Formula & Functional & Work of separation per unit area [J/m²] & Shortest interatomic distance across the interface [angstrom] & Interfacial dipole energy [eV] \\
\hline
cubic NaBr(100) with a tetragonal BaZrN2(001) overlayer & r2SCAN+rVV10 & 0.650 & 2.80 & -1.81 \\